Simulation summary

DFT-r2SCAN predicts that substitutional Ga on the In site (Ga_In) in MgZr2In (No. 123) (1 in 8) has a substitution energy of -0.10 eV.

TM predicts that substitutional Bi on the As site (Bi_As) (9-fold site) in SrRh6As4 (No. 187) (1 in 12) (remark: doubtful: it includes the strain energy of another functional's geometry) has a substitution energy of 2.06 eV.

DFT-HSE06 predicts that substitutional Hg on the In site (Hg_In) in a sheet of InSbSe3 (1 in 4) (remark: doubtful: it includes the strain energy of another functional's geometry) has a substitution energy of 1.43 eV.

HSE06+D3(BJ) predicts that As substituting for S (site 4 of 7) in NbW3S7Se (Cm) (1 in 14) (remark: doubtful: it includes the strain energy of another functional's geometry) has a substitution energy of 2.44 eV.